Formula, System, Method, Remark, Result
dissociation of adsorbed HCl into adsorbed Cl and H on the Si-terminated CoSi2(111) surface precovered with 5.4 N per nm², surface cell area 1.12 nm², r2SCAN+rVV10//rev-vdW-DF2, "the same calculation in rev-vdW-DF2 missed its lab check on clean surfaces' barriers; the surface itself rearranges; the layer rearranges into a lower form than its reference; an adsorbed state may be short-lived; only a state on top of the layer, and a chemisorbed one may have been missed; counts from the reactant's rearranged layer; may include a further rebuilding of the surface; the layer is metastable", activation energy from the adsorbed reactant 0.17 eV
the reaction Ru(cymene)(chd)* → Ru(cyclo[CH2CHCHCHCHCH])(cymene)* + H* on Ru(10-15) precovered with 5.9 CO per nm², "1.69 nm² cell, chd: 1,3-cyclohexadiene, cymene: p-cymene", optB88-vdW//rev-vdW-DF2, "the same calculation in rev-vdW-DF2 missed its lab check on clean surfaces' barriers; an adsorbate's ring lies on the surface, and has nearly left its metal; the barrier may be too high, as the path starts above the reactants' lowest state", activation energy from the adsorbed reactant 0.65 eV
the reaction Rh(C2H4)2(acac)* → Rh(C2H4)(acac)* + C2H4* on Rh(111) precovered with 1.3 acac per nm², "1.57 nm² cell, acac: acetylacetonate", r2SCAN+rVV10//rev-vdW-DF2, the same calculation in rev-vdW-DF2 missed its lab check on clean surfaces' barriers; DFT didn't follow the whole path; the slab's lower magnetic state isn't used, activation energy from the adsorbed reactant 0.71 eV; TS energy vs. gas-phase reactant -2.24 eV
elementary step HCOOH(ad) → COOH(ad) + H(ad) on acac-modified Mo(321) (ligand density 1.8 nm⁻²), "1.67 nm² cell, acac: acetylacetonate", r2SCAN+rVV10//rev-vdW-DF2, the same calculation in rev-vdW-DF2 missed its lab check on clean surfaces' barriers; the layer has a lower arrangement that the search missed, activation energy from the adsorbed reactant 0.23 eV; activation barrier for the back reaction starting from separately adsorbed products 1.18 eV